First-principles data

r²SCAN run on hexagonal ordered Ta₂In₀.₅Al₀.₅C in P6̄m2 finished: reflectance trough wavelength = 550 nm, dip reflectivity R_dip = 41 %
r²SCAN+rVV10 run on CaSb2 in Cmcm finished: reflectance trough wavelength = 480 nm, dip reflectivity R_dip = 45 %
r²SCAN run on cubic HfZrIrCu in F4̄3m finished: reflectance trough wavelength = 440 nm, dip reflectivity R_dip = 26 %
r²SCAN run on Ru5Al4Si in P4/mmm finished: reflectance trough wavelength = 580 nm, dip reflectivity R_dip = 23 %
r²SCAN run on tetragonal Hf₈Al in I4/mmm finished: reflectance trough wavelength = 410 nm, dip reflectivity R_dip = 45 %
r²SCAN run on tetragonal Pt₂AgGa₂ in P4/mbm finished: reflectance trough wavelength = 470 nm, dip reflectivity R_dip = 47 %
r²SCAN run on Hf3TcRu2 in P4/mmm finished: reflectance trough wavelength = 400 nm, dip reflectivity R_dip = 48 %
r²SCAN run on Ag7O8(NO3) in Fmm2 finished: reflectance trough wavelength = 700 nm, dip reflectivity R_dip = 26 %
r²SCAN run on rhombohedral Zr₄CN₃ in R3̄m finished: reflectance trough wavelength = 400 nm, dip reflectivity R_dip = 14 %
r²SCAN run on orthorhombic Mg₈NiPt₂ in Immm finished: reflectance trough wavelength = 400 nm, dip reflectivity R_dip = 55 %
r²SCAN run on tetragonal AuInAl in P4/nmm finished: reflectance trough wavelength = 600 nm, dip reflectivity R_dip = 42 %
r²SCAN run on tetragonal HfNbMoZn in P4mm finished: reflectance trough wavelength = 450 nm, dip reflectivity R_dip = 50 %